First-principles data

Crystal; Symmetry; Functional; Plasma frequency [eV]; Rms Fermi velocity [×10⁵ m/s]; Resistivity times mean free path [×10⁻¹⁶ Ω m²]; Lowest plasma frequency [eV]; Highest plasma frequency [eV]; Resistivity times mean free path along best axis [×10⁻¹⁶ Ω m²]
TaCuGa; Amm2; r2SCAN; 2.55; 3.23; 26.9; 2.05; 3.31; 17.7
Ba2Rh3AuSn4; P-4m2; r2SCAN; 3.80; 4.59; 16.5; 2.13; 4.41; 12.4
Nd3Ru2Ge2; Pbcm; r2SCAN; 1.84; 2.90; 45.5; 1.23; 2.56; 25.6
Rb4CaCe3S8; R-3m; r2SCAN+rVV10; 0.11; 0.10; 533; 0.02; 0.13; 365